First-principles data

## methyl-terminated amorphous SiO₂ with residual OH (2.8 Si-CH₃ and 1.4 OH per nm²), a model of SiOCH, reaction PhCOOH → C7H5O2* + H* (by O-H scission, opening one of the surface's Si-O bonds; PhCOOH = benzoic acid), in-plane cell area 1.45 nm², pressure of the gas 10 Pa
transition-state theory on r2SCAN+rVV10 results
remark: this method missed its lab check on sticking probabilities; one patch of a glass that a learned potential made; the slab may have a lower form; with estimated vibrations
log10 of the prefactor of the reaction from the adsorbed state in s⁻¹ (250 °C): 12.4
log10 of the rate constant of the reaction from the adsorbed state in s⁻¹ (250 °C): -3.6

## clean Ru(0001), reaction AlCl3 → AlCl2* + Cl* at a full inhibitor layer of aniline (bound by aniline → C6H6N* + ½ H2; 1.9 per nm²), less one molecule per cell,, in-plane cell area 1.57 nm², pressure of the gas 10 Pa
transition-state theory on r2SCAN+rVV10 results
remark: not checked against measurements; with estimated vibrations
log10 of the prefactor of the reaction from the adsorbed state in s⁻¹ (250 °C): 13.1
log10 of the rate constant of the reaction from the adsorbed state in s⁻¹ (250 °C): 12.3

## amorphous Si₃N₄ with 4.3 NH₂ and 4.3 NH per 100 Å² of surface, reaction [C2F3O2]* + MoCl5 → Cl* + [C2F3O2]MoCl4 at a full inhibitor layer of CF3COOH (bound by CF3COOH + NH2* → C2O2F3* + NH3; 3.4 per nm²), less one molecule per cell,, in-plane cell area 1.16 nm², pressure of the gas 10 Pa
transition-state theory on r2SCAN+rVV10 results
remark: not checked against measurements; its edge-sharing tetrahedra may be unusually reactive; one patch of a glass that a learned potential made; the slab has a lower form; with estimated vibrations
log10 of the prefactor of the reaction from the adsorbed state in s⁻¹ (400 °C): 13.2
log10 of the rate constant of the reaction from the adsorbed state in s⁻¹ (400 °C): -6.2

## amorphous Al₂O₃ with a surface F density of 7.2 nm⁻², reaction MoOCl4 → MoOCl3* + Cl*, in-plane cell area 1.11 nm², pressure of the gas 10 Pa
transition-state theory on r2SCAN+rVV10 results
remark: this method missed its lab check on sticking probabilities; includes a rearrangement of the surface; one patch of a glass that a learned potential made; the slab has a lower form; with estimated vibrations
log10 of the prefactor of the reaction from the adsorbed state in s⁻¹ (250 °C): 11.7
log10 of the rate constant of the reaction from the adsorbed state in s⁻¹ (250 °C): 7.1

## W(110) with a (2×1) overlayer of 0.5 ML O in threefold hollow sites, reaction H2 → H* + H* (on the surface's metal atoms), in-plane cell area 1.13 nm², pressure of the gas 10 Pa
transition-state theory on r2SCAN+rVV10 results
remark: this method missed its lab check on barriers
log10 of the prefactor of the reaction from the adsorbed state in s⁻¹ (250 °C): 10.4
log10 of the rate constant of the reaction from the adsorbed state in s⁻¹ (250 °C): 9.8

## a-HfO₂ with an OH site density of 6.7 sites/nm², reaction Hf(NMe2)4 → HfC8H24N4(H)* (in which the surface's O-H bond parts, with what it took from the surface in brackets; Hf(NMe2)4 = tetrakis(dimethylamido)hafnium) at a full inhibitor layer of methoxytrimethylsilane (bound by SiMe3(OMe) + H* → SiC3H9* + CH4O; 2.5 per nm²), less one molecule per cell,, in-plane cell area 1.19 nm², pressure of the gas 10 Pa
transition-state theory on r2SCAN+rVV10 results
remark: not checked against measurements; from a constrained structure, not a true saddle; one patch of a glass that a learned potential made; with estimated vibrations
log10 of the prefactor of the reaction from the adsorbed state in s⁻¹ (250 °C): 9.9
log10 of the rate constant of the reaction from the adsorbed state in s⁻¹ (250 °C): 7.1

## clean Mo(110), reaction Ru(EtCp)2 → C14H17Ru* + H* (by C-H scission; Ru(EtCp)2 = bis(ethylcyclopentadienyl)ruthenium) at a full inhibitor layer of butylphosphonic acid (bound by BuPO3H2 → PC4H10O3* + ½ H2; 5.9 per nm²), in-plane cell area 1.54 nm², pressure of the gas 10 Pa
transition-state theory on r2SCAN+rVV10 results
remark: not checked against measurements; a surface atom is drawn up, over an unknown barrier; an inhibitor lifts off the surface, over an unknown barrier; from a constrained structure, not a true saddle; includes a rearrangement of the surface; its electronic state is in doubt; the inhibitors move aside, over an unknown barrier; with estimated vibrations
log10 of the prefactor of the reaction from the adsorbed state in s⁻¹ (250 °C): 12.9
log10 of the rate constant of the reaction from the adsorbed state in s⁻¹ (250 °C): -75.0

## bare TiN(100), reaction [C2H5O]* + HfCl4 → Cl* + [C2H5O]HfCl3 at a full inhibitor layer of ethanol (bound by EtOH → C2H5O* + ½ H2; 6.7 per nm²), 1.78 nm² cell, gas at 10 Pa
transition-state theory on r2SCAN+rVV10 results
remark: not checked against measurements; from a constrained structure, not a true saddle; the constraint may raise the top; with estimated vibrations
log10 of the prefactor of the reaction from the adsorbed state in s⁻¹ (250 °C): 12.7
log10 of the rate constant of the reaction from the adsorbed state in s⁻¹ (250 °C): -2.9

## bare Cu(111), reaction [C2H3O2]* + MoO2Cl2 → Cl* + [C2H3O2]MoO2Cl* at a full inhibitor layer of acetic acid (bound by AcOH → C2H3O2* + ½ H2; 6.7 per nm²), 1.48 nm² cell, gas at 10 Pa
transition-state theory on r2SCAN+rVV10 results
remark: not checked against measurements; from a constrained structure, not a true saddle; the top may be a constrained point on the way into the layer; with estimated vibrations
log10 of the prefactor of the reaction from the adsorbed state in s⁻¹ (400 °C): 13.3
log10 of the rate constant of the reaction from the adsorbed state in s⁻¹ (400 °C): 9.7